Crystal & Symmetry & System & Method & Density of states within about 0.2 eV of the Fermi level [states/eV per atom] \\
\hline
NbTe4W & #31 & sheet, N = 2 layers & DFT (LDA) & 0.401 \\
Fe2P-type Pt2Ge & P-62m & - & DFT-PBEsol & 0.224 \\